Compound	Space group	System	Functional	Density [g/cm3]	Energy of cohesion [eV atom⁻¹]
Nb2SiO7	Cmcm	no spin	r²SCAN+rVV10	4.28	6.71